At the r2SCAN level, Cd5ZnS5Se [#8] shows a lattice constant a of 15.30 Å, a lattice constant b of 4.113 Å, a lattice constant c of 9.833 Å and a β of the conventional cell of 105.1 °. According to r2SCAN, a Pb dopant on a W site (Pb_W) in hexagonal WC [#187] (on 1 of 18 sublattice sites) has a lattice constant a of 2.938 Å, a lattice constant c of 2.846 Å, a mean distance from the doped site to its 6 nearest neighbours of 2.390 Å and a change in volume per atom of 2.143 %.